Na2PdI4 [P4/m] | r2SCAN+rVV10 | ρ: 4.35 g/cc | formation energy ΔEcp relative to the most competing phases: 97 meV per atom | cohesive energy: 2.65 eV atom⁻¹